With DFT (LDA), we obtain for a 5-layer stack of WSe2 in AbA BcB CaC BcB AbA stacking (sites lettered from the bottom, anions in capitals) (remark: not checked against measurements) a calculated VBM–CBM gap of 1.0 eV.
With scalar-relativistic r2SCAN, we obtain for an isolated neutral Si–Ge atom pair (lowest electronic state found, relative to the separate atoms) (remark: not checked against measurements) an interaction energy at a separation of 1.1 Å of 43.51 eV, an interaction energy at a separation of 1.2 Å of 28.33 eV, an interaction energy at a separation of 1.3 Å of 18.01 eV, an interaction energy at a separation of 1.4 Å of 10.88 eV, an interaction energy at a separation of 1.5 Å of 5.970 eV and an interaction energy at a separation of 1.6 Å of 2.658 eV.